Compound  Case  Method  Remark  Overall free-energy barrier ΔG‡ (80 °C, largest climb from the reactants or any earlier minimum) [kJ/mol]  log10(k$_{Eyring}$/s⁻¹) per bond at 80 °C with 1 mol/L etchant
Si-Si scission by OH⁻(aq) (Si model cluster: SiH$_2$(OH)-SiH$_2$OH)  1 M etchant, 3 more waters treated explicitly, associative channel  ωB97M-V/SMD//B3LYP-D4  this method missed its lab check; the change with temperature is unreliable  43.4  6.5
the aqueous cleavage of the Si-O bond of SiH-O at a corner of the cage Si4O6, whose other corners bear H (a cluster model of hydrogen silsesquioxane) by OH⁻  3 further explicit waters, etchant at 1 mol/L, associative path  ωB97M-V/SMD//B3LYP-D4  this method missed its lab check; the change with temperature is unreliable; rough, as its top isn't a saddle  54.3  4.8